Calculated properties

## α-aluminum(III) oxide (space group R-3c), H_i–F_O center, total spin moment of 1 μB in the -1 charge state and 0 μB in the -2 charge state, with a metastable structure in the -1 charge state
DD-r2SCAN results
remark: one charge is never the lowest (negative U); it has rearranged away from the named sites; such values missed their lab check
spectral width of the emission at T = 0 K (h⁺ capture, initial q = -2): 0.78 eV

## 4H-carborundum (space group P6_3mc), N_i–N_C center, at the k site of the C sublattice, magnetization 1 μB (charge state +1) and 0 μB (charge state 0), metastable geometry in charge state 0
r²SCAN results
remark: it has rearranged away from the named sites; such values missed their lab check
PL FWHM (0 K, electron capture, initial charge +1): 0.33 eV

## monoclinic hafnium(IV) oxide (space group P2_1/c), Sn_Hf–C_O center, at the O site with 3 Hf neighbors (average distance 2.08 Å), spin moment 2 μB in the 0 charge state and 1 μB in the -1 charge state, with the -1 charge state in a metastable structure
HSE results
remark: one charge is never the lowest (negative U); the spin is unsure; the host also self-traps holes; such values missed their lab check
spectral width of the emission at T = 0 K (h⁺ capture, initial q = -1): 0.50 eV

## cubic carbon (space group Fd-3m), V_C–Be_C center, N↑ − N↓ equivalent to 1 μB at q = +1 and 0 μB at q = 0
HISS results
remark: such values missed their lab check
PL FWHM (0 K, electron capture, initial charge +1): 0.29 eV

## hexagonal gallium mononitride, Ge_Ga–Fe_Ga center, N↑ − N↓ equivalent to 5 μB at q = +1 and 4 μB at q = 0
r²SCAN results
remark: such values missed their lab check
spectral width of the emission at T = 0 K (h⁺ capture, initial q = 0): 0.42 eV